First-principles data

CsCl-type HfOs, +1% (111) biaxial strain; PBE; lowest optical phonon at the zone centre (negative if imaginary) 142.5 cm⁻¹
ordered Ge0.5Sn2.5N4 (I-4, tetragonal); LDA; lowest optical phonon at the zone centre (negative if imaginary) 77.57 cm⁻¹